Calculated properties

When ordered Sr0.5Ca0.5TiO3 (#25) is calculated with r2SCAN (remark: doubtful: it includes the strain energy of another functional's geometry), the formation energy is -3.46 eV atom⁻¹. When AlB3N3P (#8) is calculated with LDA, the formation energy is -0.86 eV atom⁻¹.